Computed values

Formula & System & Theory & Bond order (Mayer) of the additional O···Al bonding interaction between the reactants & net charge of the first reactant fragment from Hirshfeld population analysis [e] \\
\hline
product complex for the gas-phase ligand-exchange reaction MoO₂F₂ + AlH₃ → MoH(O)₂F + AlH₂F & 2S+1 = 1 & ωB97X-D3(BJ) & 0.90 & -0.30 \\